| Formula | Symmetry | System | Theory | Remark | Ratio to the clean film's ballistic conductance (along the same crystal direction) |
|---|---|---|---|---|---|
| hexagonal TaN | P-6m2, No. 187 | freestanding 0.72 nm (0001) film, conduction along [1-100] at 300 K, ordered array of 6.7 chlorine adatoms per nm² on the upper face of 5 atomic layers ending in tantalum on both sides | r²SCAN | not checked against measurements; a slightly lower magnetic state may exist; the adsorbed atoms are so close that they probably repel and overlap; for the clean film: magnetic here, unlike the bulk, perhaps spuriously; for the clean film: functionals differ widely on its moments; for the clean film: not relaxed again in its lowest spin state; for the clean film: another spin state competes | 0.776 |
| Rh | Fm-3m | free-standing 1.76 nm thick (111) film, 8 atomic layers, with 8 H atoms/nm² adsorbed in an ordered layer on the top face, 300 K, current along [1-21] | RPBE on rescaled r2SCAN geometries | not checked against measurements; functionals differ widely on its moments; for the clean film: the relaxation wasn't fully converged | 0.974 |
| tetragonal NbAs | I4_1md, No. 109 | freestanding 1.18 nm (001) film, asymmetric slab of 8 atomic layers, ordered N adlayer (8.3 atoms/nm²) on the Nb-terminated top surface, 300 K, transport along the higher-conductivity in-plane <100> direction | r²SCAN | not checked against measurements; for the clean film: magnetic here, unlike the bulk, perhaps spuriously | 1.43 |
| orthorhombic TiSi2 | Fddd, No. 70 | freestanding 1.07 nm (001) film, axes chosen so that a < b < c, 5-atomic-layer slab, ordered oxygen overlayer on the upper surface, coverage 5.1 atoms nm⁻², 300 K, current in the [100] direction | r²SCAN | not checked against measurements; for the clean film: magnetic here, unlike the bulk, perhaps spuriously; for the clean film: functionals differ widely on its moments | 1.03 |
| Ir | Fm-3m | free-standing 1.09 nm thick (110) film, 8 atomic layers, with 9.5 N atoms/nm² adsorbed in an ordered layer on the top face, 300 K, current along [001] | PBEsol + non-self-consistent spin-orbit coupling on rescaled r2SCAN geometries | not checked against measurements; for the clean film: a lower magnetic state may have been missed; for the clean film: functionals differ widely on its moments | 0.803 |
| tetragonal MoSi2 | I4/mmm, No. 139 | freestanding 0.78 nm (001) film, 6 atomic planes, both sides ending in Si 1.29 Å above the adjacent Mo plane as cut, ordered F overlayer adsorbed on the upper side at 9.7 atoms nm⁻², current in the [110] direction at 300 K | RPBE on rescaled r2SCAN geometries | not checked against measurements; for the clean film: very sensitive to the Fermi level | 1.59 |
| hexagonal MoP | P-6m2, No. 187 | freestanding 0.8 nm (0001) film, conduction along [1-100] at 300 K, ordered array of 5.5 nitrogen adatoms per nm² on the upper face of 5 atomic layers ending in molybdenum on both sides | RPBE on rescaled r2SCAN geometries | not checked against measurements; for the clean film: functionals differ widely on its moments | 0.456 |
| cubic NiAl | Pm-3m, No. 221 | freestanding 0.72 nm (100) film, conduction along [010] at 300 K, ordered array of 6.1 nitrogen adatoms per nm² on the upper face of 5 atomic layers ending in aluminum on both sides | PBEsol on rescaled r2SCAN geometries | not checked against measurements; for the clean film: a slightly lower magnetic state may exist | 0.654 |
| cubic RuAl | Pm-3m, No. 221 | freestanding 2.95 nm (110) film, slab of 14 atomic layers, ordered H adlayer (7.9 atoms/nm²) on the top surface, 300 K, transport along [1-10] | RPBE on rescaled r2SCAN geometries | not checked against measurements; a slightly lower magnetic state may exist; for the clean film: functionals differ widely on its moments | 0.912 |
| cubic NiSi2 | Fm-3m, No. 225 | freestanding 0.62 nm (111) film, 6 atomic planes, both sides ending in Si 0.78 Å above the adjacent Ni plane as cut, ordered O overlayer adsorbed on the upper side at 8 atoms nm⁻², current in the [10-1] direction at 300 K | PBEsol on rescaled r2SCAN geometries | not checked against measurements; for the clean film: a slightly lower magnetic state may exist | 0.664 |
| cubic Al3Sc | Pm-3m, No. 221 | freestanding 0.71 nm (111) film, slab of 3 atomic layers, ordered O adlayer (3.5 atoms/nm²) on the top surface, 300 K, transport along [10-1] | r²SCAN | not checked against measurements; for the clean film: very sensitive to the Fermi level | 1.04 |